LuPb2 (space group I4/mmm), (101) surface, 10.9 Å film by DFT-PBEsol => γ_surf 0.76 J m⁻²
Fe2Ge2Th (space group I4/mmm), (101) facet, t_film = 11.3 Å by HSE03 => computed E_gap 0.00 eV
IrGeP (space group Pmn21), (010) surface, 10.8 Å film by DFT-r2SCAN (remark: doubtful) => work function 4.52 eV
IrNiScTi (space group F-43m), (110) facet, t_film = 8.8 Å by rMS-RPBEl => work function 3.66 eV